With r²SCAN, we obtain for IrSn<sub>2</sub>Pb<sub>2</sub> (Pnc2) a reflectance R at λ = 589 nm of 61.02 %, a refractive index at a wavelength of 193 nm of 0.813 and a k (193 nm) of 2.218.

With GGA-PBEsol, we obtain for the Hg2CuTi-type Mn<sub>2</sub>CoGe (1 1 0) surface (6.0 Å thin film) (remark: doubtful: the run may have ended in a false, metastable or unconverged electronic or spin state) a spin polarisation in the vicinity of the Fermi level of -1.94 %.

With HSE03, we obtain for the (11-20) surface of Y3N2 (R-3m) (6.9 Å film) (remark: doubtful: it includes the strain energy of another functional's geometry) a specific surface energy of 1.33 J/m2.

With GAM, we obtain for PrSF (P4/nmm) a magnetic moment per atom of 0.67 μB per atom.

With HSE, we obtain for a (10-10)-cut slab of Mg<sub>3</sub>Sc<sub>3</sub>Pd<sub>2</sub>Au (≈12-Å-thick layer with the outermost Mg substituted by Cd, indices in the ordered crystal's lattice basis) a work function Φ of 3.65 eV.

Calculations on Y2Pt2Sn (P4/mbm) with r²SCAN yield a density of states within about 0.2 eV of the Fermi energy of 0.469 states/eV per atom.

Calculations on the point defect Sb<sub>Te</sub> (site 2 of 2) in ordered HgS<sub>0.25</sub>Te<sub>0.75</sub> (P-4m2) (x_Sb = 8.33%) with HSE (remark: doubtful: the moment doesn't fit the electron count, so bands are partly filled on this k-mesh) yield a computed energy gap between occupied and unoccupied states of 0.000 eV, a net spin magnetization integrated over the cell of 0.749 μB and a highest spin moment of any atom of 0.233 μB.

With AM05, we obtain for the neutral point defect v<sub>Pd</sub> (14-fold site) in YPd<sub>8</sub>Cu<sub>4</sub> (C2/m) (supercell of 26 atoms) a density of states within about 0.4 eV of the Fermi energy of 0.857 states/eV per atom.

With MGGAC, we obtain for the (100) surface of LiCdPSe4 (I-4) (9.3 Å film) an IP of 6.52 eV.

Calculations on a 2D sheet of ordered In<sub>0.5</sub>Ga<sub>0.5</sub>Se (P3m1) (2L) with r²SCAN+D3(BJ) yield a mean nearest-neighbour distance of 2.555 Å, a thickness between the outermost atoms of 13.34 Å and an average interlayer spacing of 8.156 Å.

With HSE, we obtain for the neutral point defect v<sub>Ni</sub> (next to 5 Si and 3 Ti) in Ti<sub>2</sub>CoNi<sub>2</sub>Si<sub>4</sub> (P3m1) (supercell of 36 atoms) a density of states within about 0.4 eV of the Fermi energy of 0.252 states/eV per atom.

With GGA-PBEsol, we obtain for the (311) surface of RhIn2 (Fm-3m) (11.4 Å film) (remark: doubtful) a density of states within about 0.2 eV of the Fermi energy of 0.566 states/eV per atom.

With HISS, we obtain for the W<sub>5</sub>As<sub>4</sub> (1 1 0) surface (I4/m) (6.8 Å thin film) (remark: doubtful: it includes the strain energy of another functional's geometry) a specific surface energy of 1.37 J/m2.

With r²SCAN, we obtain for ZrW<sub>2</sub>Cr<sub>3</sub>N<sub>6</sub> (P312) a density of states within about 0.4 eV of the Fermi energy of 0.377 states/eV per atom, a spin polarisation in the vicinity of the Fermi level of 47.68 % and a highest spin moment of any atom of 2.225 μB.

Calculations on the point defect Ge<sub>As</sub> in Al<sub>6</sub>N<sub>5</sub>As (R3) (1 out of 4) with r²SCAN yield a lattice parameter along the a axis of 5.653 Å, a unit cell dimension c of 15.62 Å, a mean dopant-site bond length (CN = 4) of 2.306 Å and a relative variation of the volume per atom of 0.115 %.

With rVV10, we obtain for a 2D sheet of HfSnSSe<sub>3</sub> (Pm) (1-layer slab) a computed E<sub>g</sub> of 0.00 eV.

Calculations on the (110) surface of SnPtGe (F-43m) (11.0 Å film) with optB88-vdW yield a specific surface energy of 0.72 J/m2.

With r²SCAN, we obtain for Y2Ni3TlGe4 (P-4m2) a density of states within about 0.4 eV of the Fermi energy of 0.363 states/eV per atom.

Calculations on the neutral point defect v<sub>In</sub> (5-fold site) in Cd<sub>2</sub>In<sub>2</sub>O<sub>5</sub> (R3m) (supercell of 36 atoms) with HSE (remark: doubtful: the k-mesh, or the interpolation on it, may be too coarse) yield a computed energy gap between occupied and unoccupied states of 0.074 eV.

Calculations on the BaRhPdSb<sub>2</sub> (1 0 0) surface (P4/nmm) (9.4 Å thin film) with GGA-PBEsol yield a density of states within about 0.2 eV of the Fermi energy of 0.685 states/eV per atom.

Calculations on the point defect As<sub>Al</sub> (next to 2 Al and 10 Pt) in Pt<sub>5</sub>Al<sub>3</sub> (Pbam) (1 out of 12) with AM05 (remark: doubtful: it includes the strain energy of another functional's geometry) yield a ΔE<sub>sub</sub> of 2.79 eV.

Calculations on the neutral point defect Sn<sub>Ge</sub> (site 5 of 9) in Sn<sub>3</sub>Ge<sub>9</sub>Si<sub>2</sub> (P1) (supercell of 28 atoms) with GGA-PBEsol yield a density of states within about 0.4 eV of the Fermi energy of 0.065 states/eV per atom.

Calculations on the point defect Te<sub>Cl</sub> (site 1 of 3) in CsAlCl<sub>4</sub> (Pnma) (1 out of 32) with r²SCAN yield a ΔE<sub>sub</sub> of 3.40 eV.

With PET-OMat-S (machine-learned potential), we obtain for the neutral point defect v<sub>Al</sub> (4-fold site) in Mg<sub>2</sub>InAl<sub>3</sub>O<sub>8</sub> (C2/m) (supercell size: 28 atoms, reference: pure elements) an E<sub>f</sub> of 11.59 eV.